Within r2SCAN+D3(BJ), PtPdSe4 (space group C2/m) is found to have a mean distance from Se to its 3 nearest neighbours of 2.507 Å.
Within EV93, the gallium manganese tungsten oxide Ga2MnWO8 (space group Cmmm) is found to have a largest spin moment on one atom of 2.741 μB.
Within PET-OMAD-S (machine-learned potential), Cu replacing Ga (Cu_Ga) in barium gold gallium germanide BaAu2GaGe (space group Cmme) (sublattice concentration 1/6) is found to have a substitution energy of 0.94 eV.
Te replacing Sb (Te_Sb) (next to 3 Al and 1 Ga) in Ga3Al5As6Sb2 (space group Cm) (sublattice concentration 1/6) was studied in GAM (remark: doubtful: it includes the strain energy of another functional's geometry), where its substitution energy equals 0.14 eV.
Within r2SCAN+SOC, neutral C at an interstitial site (C_i) in Ru-Rh compound Ru5Rh (space group R32) (24-atom cell, Ru-rich growth conditions) (remark: doubtful: it includes the strain energy of another functional's geometry) is found to have a formation energy of 1.99 eV.
A neutral vacant Pd site (Va_Pd) in W-Ir-Pd compound W2Ir9Pd (space group P4/mmm) (pure-element reservoirs, 48-atom supercell) was studied in DFT-r2SCAN, where its formation energy equals 1.51 eV.
Within DFT-PBEsol, the (0001) surface plane of Ru-Pt-Al compound RuPt2Al4 (space group R-3m) (film thickness 13.7 Å) is found to have a density of states within about 0.2 eV of the Fermi level of 0.378 states/eV per atom.
The (110) surface of Nb2FePd (space group P4/mmm) (6.0 Å film) was studied in HISS, where its calculated band gap equals 0.00 eV.